First-principles data

Compound & Case & Theory & Remark & Proportion of the conduction-band-edge state localised in layer 1 from the bottom [%] & Proportion of the conduction-band-edge state localised in layer 2 from the bottom [%] & Proportion of the conduction-band-edge state localised in layer 3 from the bottom [%] & Proportion of the conduction-band-edge state localised in layer 4 from the bottom [%] \\
\hline
AbA/BcB/CaC/AcA-stacked 4-layer WSe$_2$ & stacking notation starts at the bottom, capitals mark anions & rev-vdW-DF2 with spin-orbit coupling & not checked against measurements & 31 & 41 & 23 & 4 \\
a 4-layer stack of MoSe2 in AbA BcB AbA BaB stacking & sites lettered from the bottom, anions in capitals & rev-vdW-DF2 with spin-orbit coupling & not checked against measurements & 11 & 26 & 43 & 20 \\
4-layer stack of BN in Ab Ca Ac Cb stacking & stacking notation starts at the bottom, capitals mark anions & r2SCAN+rVV10 & not checked against measurements & 14 & 36 & 36 & 14 \\
4-layer WS$_2$ van der Waals homostructure in AbA-CaC-AcA-CaC registry & stacking notation starts at the bottom, capitals mark anions & HSE06 on r2SCAN+rVV10 geometries & not checked against measurements & 8 & 33 & 41 & 18 \\
4-layer stack of H-MoTe2 in AbA BcB CaC AcA stacking & stacking notation starts at the bottom, capitals mark anions & r2SCAN+rVV10 & not checked against measurements & 26 & 39 & 25 & 10 \\
4-layer stack of InSe in AbbA CaaC AccA CaaC stacking & stacking notation starts at the bottom, capitals mark anions & r2SCAN+rVV10 & not checked against measurements & 21 & 30 & 30 & 19 \\
4L-MoS$_2$ in the AbA/BaB/AbA/BaB stacking configuration & stacking notation starts at the bottom, capitals mark anions & rev-vdW-DF2 with spin-orbit coupling & not checked against measurements & 14 & 36 & 36 & 14 \\